Calculations on the band of the C-H stretch of CH bonded to C and Si (2 modes per cell) at the reacting site after the step C2H2(g) → C2H2* (at the two atoms of one dimer (bare Si and bare Si)) on otherwise H-covered 3C-SiC(001)-2×1 (1.5 nm² surface cell) with rev-vdW-DF2 (remark: not checked against measurements; the product may have lower forms) yield a per-cell infrared absorption intensity for light polarized normal to the surface of 19 km/mol.